Calculated properties

HISS run on tetragonal Pd4RhSc5(101) surface (space group P4/mmm, no. 123), d_slab = 12.8 Å finished: work function Φ = 3.5 eV
rev-vdW-DF2 run on tetragonal Nb2Se (space group P4/nmm, no. 129), nanosheet, layer count 2 finished: work function Φ = 4.2 eV
BEEF-vdW run on monoclinic NbTa6(100) surface (space group C2/m, no. 12), d_slab = 15.4 Å finished: work function Φ = 4.3 eV
r2SCAN+SOC run on orthorhombic Rh5V(010) surface (space group Cmmm, no. 65), d_slab = 16.9 Å finished: work function Φ = 4.7 eV
optB88-vdW run on tetragonal Zn4TiZr5(110) surface (space group P4/mmm, no. 123), d_slab = 9.2 Å finished: work function Φ = 4.1 eV
r2SCAN+SOC run on AlB2-type ZrB2 (space group P6/mmm), (10-11) surface, 8.6 Å film finished: work function Φ = 4.2 eV; vs measured: ZrB2 (P6/mmm): work function 3.67 eV (extrapolated to 0 K; increases linearly with temperature, thermionic emission)
r²SCAN run on trigonal NiCo2VSi5(11-20) surface (space group P3m1, no. 156), d_slab = 7.5 Å finished: work function Φ = 4.8 eV
r²SCAN run on rhombohedral CuAuBa2(11-20) surface (space group R3m, no. 160), d_slab = 9.1 Å finished: work function Φ = 2.5 eV